Simulation summary

Within transition-state theory on HSE06-D3(BJ)//r2SCAN+rVV10 with a CCSD(T) cluster correction, the etch step (*O)3SiCl + Cl2(g) → (*O)2SiCl2 + *OCl (Cl2 breaking the Si-O back bond) on α-cristobalite SiO2(101) with 4.9 single silanols per nm² (1.63 nm² cell) (remark: r2SCAN+rVV10 missed its lab check on barriers; a lower path may exist) is found to have a log₁₀ of the barrier-crossing rate (s⁻¹ per free site) from the gas phase at 25 °C and 1 Torr of -52.6, a log₁₀ of the barrier-crossing rate (s⁻¹ per free site) from the gas phase at 250 °C and 1 Torr of -29.3, a log₁₀ of the barrier-crossing rate (s⁻¹ per free site) from the gas phase at 600 °C and 1 Torr of -16.8, a decadic logarithm of the barrier-crossing rate constant in s⁻¹ from the adsorbed state at 25 °C of -48.1, a decadic logarithm of the barrier-crossing rate constant in s⁻¹ from the adsorbed state at 250 °C of -22.6 and a decadic logarithm of the barrier-crossing rate constant in s⁻¹ from the adsorbed state at 600 °C of -9.0.